DFT results

## a-In–Ga–Zn–O with cation ratio In:Ga:Zn = 4:2:3, O atom (bonded to 1 In and 3 Zn; 2.46 Å from the defect) at an O vacancy holding two H (charge +2; as one H on metal and a hydroxyl; the missing O was bonded to 3 In; nearest metals In at 2.1 Å, In at 2.5 Å, Zn at 2.8 Å, In at 2.9 Å and Zn at 3.4 Å)
HSE06 on r2SCAN geometries results
remark: such values missed their lab check; a learned potential made the glass
oxygen-17 quadrupolar coupling C_Q: 3.63 MHz

## a-In–Ga–Zn–O with cation ratio In:Ga:Zn = 1:3:2, O atom (bonded to 3 Ga at 1.87 to 1.89 Å), quenched sample no. 2, free of defects
LAK on r2SCAN geometries results
remark: such values missed their lab check; a learned potential made the glass
oxygen-17 quadrupolar coupling C_Q: 5.72 MHz

## low-density amorphous InGaZnO4 (4.75 g/cm³), O atom (bonded to 3 Ga at 1.85 to 1.94 Å), quenched sample no. 1, free of defects
r2SCAN with semicore states results
remark: such values missed their lab check; a learned potential made the glass
oxygen-17 quadrupolar coupling C_Q: 4.10 MHz

## amorphous In-Ga-Zn oxide (In:Ga:Zn = 3:1:1), O atom (bonded to 3 In; to 4 In without the defect; 3.22 Å from the defect) at an O vacancy (charge 0; the missing O was bonded to 3 In and 1 Ga; nearest metals Ga at 1.6 Å, In at 1.8 Å, In at 2.4 Å, In at 2.7 Å and In at 3.4 Å)
LAK on r2SCAN geometries results
remark: such values missed their lab check; a learned potential made the glass
oxygen-17 quadrupolar coupling C_Q: 3.92 MHz

## Ga2O3 in the amorphous state, O atom (bonded to 4 Ga; 2.69 Å from the defect) at an O vacancy (charge 0; the missing O was bonded to 3 Ga; nearest metals Ga at 1.5 Å, Ga at 1.7 Å, Ga at 2.0 Å, Ga at 2.8 Å and Ga at 3.1 Å)
LAK on r2SCAN geometries results
remark: such values missed their lab check; a learned potential made the glass
oxygen-17 quadrupolar coupling C_Q: 2.66 MHz

## a-In–Ga–Zn–O with cation ratio In:Ga:Zn = 1:3:6, O atom (bonded to 4 Zn at 1.90 to 1.98 Å), quenched sample no. 2, free of defects
LAK on r2SCAN geometries results
remark: such values missed their lab check; a learned potential made the glass
oxygen-17 quadrupolar coupling C_Q: 1.86 MHz

## amorphous In-Zn oxide (In:Zn = 1:1), O atom (bonded to 2 In and 2 Zn; 3.48 Å from the defect) at an O vacancy (charge +2; the missing O was bonded to 3 In and 1 Zn; nearest metals Zn at 2.1 Å, In at 2.2 Å, In at 2.5 Å, In at 2.7 Å and Zn at 3.4 Å)
HSE06 on r2SCAN geometries results
remark: such values missed their lab check; a learned potential made the glass
oxygen-17 quadrupolar coupling C_Q: -1.45 MHz

## a-In–Ga–Zn–O with cation ratio In:Ga:Zn = 2:1:2, O atom (bonded to 1 In, 1 Ga and 1 Zn; 2.64 Å from the defect) at interstitial H (charge -1; as a hydroxyl; nearest metals Zn at 2.4 Å, Zn at 2.4 Å, Zn at 2.6 Å, In at 2.9 Å and In at 3.0 Å)
HSE06 on r2SCAN geometries results
remark: such values missed their lab check; a learned potential made the glass; it may ionize in a larger cell; metals trap two of the electrons, and in HSE06 such forms are almost never as stable as charge +1; includes a lasting rearrangement of the glass
oxygen-17 quadrupolar coupling C_Q: 4.94 MHz

## amorphous In-Ga-Zn oxide (In:Ga:Zn = 2:2:1), O atom (bonded to 2 In and 2 Ga at 1.89 to 2.47 Å), defect-free, quenched sample 4
LAK on r2SCAN geometries results
remark: such values missed their lab check; a learned potential made the glass
oxygen-17 quadrupolar coupling C_Q: 2.87 MHz

## amorphous oxide of In and Zn in the atomic ratio 1:5, O atom (bonded to 4 Zn; 3.27 Å from the defect) at an O vacancy (charge 0; the missing O was bonded to 4 Zn; nearest metals Zn at 1.7 Å, Zn at 1.9 Å, Zn at 2.1 Å, Zn at 2.8 Å and Zn at 2.9 Å)
LAK on r2SCAN geometries results
remark: such values missed their lab check; a learned potential made the glass; it may ionize in a larger cell
oxygen-17 quadrupolar coupling C_Q: 1.72 MHz

## a-In–Ga–Zn–O with cation ratio In:Ga:Zn = 1:1:2, O atom (bonded to 1 Ga and 3 Zn; 3.84 Å from the defect) at interstitial H (charge -1; as H on metal; nearest metals Zn at 1.7 Å, Zn at 1.8 Å, Ga at 2.2 Å, Zn at 2.9 Å and Zn at 3.1 Å)
LAK on r2SCAN geometries results
remark: such values missed their lab check; a learned potential made the glass; usually not the lowest form at this charge; includes a lasting rearrangement of the glass
oxygen-17 quadrupolar coupling C_Q: 2.04 MHz

## amorphous In-Ga-Zn oxide (In:Ga:Zn = 4:1:1), O atom (bonded to 1 In, 2 Ga and 1 Zn at 1.87 to 2.23 Å), defect-free, quenched sample 1
DFT-r2SCAN results
remark: such values missed their lab check; a learned potential made the glass
oxygen-17 quadrupolar coupling C_Q: 3.25 MHz
EFG tensor asymmetry: 0.75

## a-In–Ga–Zn–O with cation ratio In:Ga:Zn = 2:1:1, O atom (bonded to 1 In, 1 Ga and 2 Zn at 1.83 to 2.19 Å), quenched sample no. 4, free of defects
HSE06 on r2SCAN geometries results
remark: such values missed their lab check; a learned potential made the glass
oxygen-17 quadrupolar coupling C_Q: -1.00 MHz

## amorphous In-Ga oxide (In:Ga = 1:5), O atom (bonded to 1 In and 2 Ga at 1.83 to 2.10 Å), defect-free, quenched sample 2
LAK on r2SCAN geometries results
remark: such values missed their lab check; a learned potential made the glass; the sign means little, as η is near 1
oxygen-17 quadrupolar coupling C_Q: 4.00 MHz

## a-In–Ga–Zn–O with cation ratio In:Ga:Zn = 10:1:1, O atom (bonded to 4 In; 2.99 Å from the defect) (the higher in coupling of 2 such) at interstitial H (charge -1; as H on metal; nearest metals In at 1.8 Å, In at 2.1 Å, Ga at 2.9 Å, In at 3.6 Å and In at 3.7 Å)
HSE06 on r2SCAN geometries results
remark: such values missed their lab check; a learned potential made the glass; usually not the lowest form at this charge
oxygen-17 quadrupolar coupling C_Q: 1.83 MHz

## a-In–Ga–Zn–O with cation ratio In:Ga:Zn = 1:4:1, O atom (bonded to 2 In and 1 Ga; 3.32 Å from the defect) at interstitial H (charge -1; as a hydroxyl; nearest metals Ga at 2.4 Å, In at 2.4 Å, Ga at 2.6 Å, Ga at 2.7 Å and Ga at 3.3 Å)
HSE06 on r2SCAN geometries results
remark: such values missed their lab check; a learned potential made the glass; metals trap two of the electrons, and in HSE06 such forms are almost never as stable as charge +1; includes a lasting rearrangement of the glass
oxygen-17 quadrupolar coupling C_Q: 5.60 MHz